Simulation summary

rhombohedral Ti6GeN (10-14) [R-3m] was studied in r²SCAN, where its WF equals 3.92 eV.
Within HSE06, with r2SCAN's spin-orbit correction, tetragonal Ga3CuAs2Te2 [P-4m2] is found to have a calculated cell absorber E_g of 0.81 eV.
Within r2SCAN+rVV10, orthorhombic NaK2Sb [Cmcm] is found to have a shear modulus G of 9 GPa and a Young's modulus of 22 GPa.
Within r2SCAN+DMFT at 600 K with a fixed double counting, hexagonal AlTi8C4 [P6_3/mmc] (double counting: fixed, bands: r2scan, kelvin: 600) is found to have a magnetic-ion PDOS normalized to the total DOS at the poorer DMFT gap edge (0 when the gap is absent or determined by a wide band) of 0.00 %.
monoclinic AgCa2Ge2 [C2/m] was studied in r²SCAN, where its bulk modulus B equals 57 GPa.
Al2SiS [I-42d] was studied in r²SCAN, where its calculated lowest direct bandgap equals 1.81 eV.
Within r²SCAN, pyrochlore lanthanum dititanate (1 1 1) (remark: may be polar) is found to have a surface energy of 1.14 J/m^2.
Within r2SCAN+U, monoclinic Sr2VO9P2 [Cc] is found to have a bulk modulus B of 106 GPa.
Zr3SnO8 [P-43m] was studied in r²SCAN, where its bulk modulus B equals 224 GPa.
orthorhombic CdCu2SiS4 [Pmn2_1] (light: 520, lifetime: 1, gap: G0W0, bands: semilocal) was studied in AMSET (on r2SCAN's bands), where its μ_e in the photovoltaic cell equals 213.1 cm²/Vs and its μ_h in the photovoltaic cell equals 21.3 cm²/Vs.
tetragonal Al3PtNd (1 1 0) [I4mm] was studied in r2SCAN+rVV10, where its WF equals 4.01 eV.
Na3PdIn3O8 [C2/m] was studied in r²SCAN, where its net magnetization equals 0.00 Bohr magnetons per atom.
Within HSE, rhombohedral iron trifluoride is found to have a calculated E_gap of 5.46 eV.
monoclinic MnCrSi2 [P2_1] was studied in r²SCAN, where its maximum on-site magnetic moment equals 1.81 Bohr magnetons, its saturation magnetisation μ_0M_s equals 0.73 T, its magnitude of the spin polarization at the Fermi level equals 77 % and its energy gain of the FM state over the most stable alternative spin configuration equals 37 meV per magnetic atom.
orthorhombic AgRb2As [Cmcm] was studied in HSE06 with spin-orbit coupling, where its offset of the lowest direct bandgap above the fundamental bandgap (HSE06 hybrid functional with spin–orbit interaction) equals 0.00 eV and its decrease in the HSE06 bandgap on including SOC equals 0.00 eV.
monoclinic VCrLaCaO6 [Pc] was studied in r2SCAN+rVV10, where its average volume per atom equals 11.2 Å^3/atom.